DFT results

NaPbAlF₆ in P3̄1c, no. 163
functional: DFT (r2SCAN)
F 2p electron count per atom (filled states): 5.7
centre of gravity of the occupied F 2p states with respect to the top of the valence band: -2.58 eV

V₄MoIr₅ in P4/mmm, no. 123
functional: DFT (r2SCAN)
average imaginary part of the interband relative permittivity (800–2500 nm): 32